Computed values

HSE06 gives ZnCO3·5H2O (space group P-1) a computed band gap of 5.99 eV. r2SCAN predicts that MnIr2Ga2 (space group P-3m1) has a magnetic moment per atom of 0.00 Bohr magnetons per atom. r2SCAN+U gives Li3FeO4 (space group P2/c) a shear modulus of 77 GPa and a Young's modulus of 184 GPa. r2SCAN gives MgRu (space group P321) a density of 6.53 g/cm3, a decomposition energy ΔEd (compound minus competing phases) of 50 meV per atom, an E_coh per atom of 4.07 eV/atom and a N(EF) of 0.50 per eV per atom.